crystal; symmetry; system; theory; remark; result; observed
PtSe2I6; P-1, no. 2; -; PET-OMat-S+D3(BJ) (machine-learned potential); -; volume 35 Å³/atom; -
BeCu2GeSe4; I-42m, no. 121; -; HSE06; -; formation energy -0.5 eV/atom; -
SrPtAl2; R-3m, no. 166; -; HSE06; -; formation energy -0.8 eV/atom; -
Hg2Zn3CdSe6; P1, no. 1; -; HSE06; -; "density 6.289 g/cm³; mean distance to the nearest neighbour 2.517 Å; lattice constant a 7.260 Å; lattice constant b 7.260 Å; lattice constant c 7.269 Å; mean distance from Zn to its 4 nearest neighbours 2.485 Å"; -
Sr3NiO4; R-3c, no. 167; -; RS-DDH; -; calculated band gap 3.7 eV; -
LaYCN2O2; P3m1, no. 156; -; TASK; doubtful; mean electron effective mass 1.62 m_e; -
MgZn5O6; P-3m1; +1% uniaxial strain along [0001]; PBEsol; -; lowest optical phonon at the zone centre (negative if imaginary) 64.09 cm⁻¹; -
Nb4InGaC2; P-6m2, no. 187; -; PBEsol; -; phonon-limited resistivity at 300 K 24 μΩ cm; -
fluorite cadmium fluoride; -; [111] axis strained uniaxially by -0.75%; PBEsol; -; lowest optical phonon at the zone centre (negative if imaginary) 215.4 cm⁻¹; -
CuAsTe; Pnma; -; BEEF-vdW; -; density of states within about 0.4 eV of the Fermi level 0.222 states/eV per atom; -
boron nitride; Fmm2, no. 42; at 1 GPa; GW (G0W0 from HSE06); -; calculated band gap 5.3 eV; BN (hexagonal, P63/mmc) at ambient pressure: band gap = 6.4 eV (approximate)
CdHg2S3; Imm2, no. 44; -; PET-OMat-S (machine-learned potential); -; bulk modulus 50 GPa; -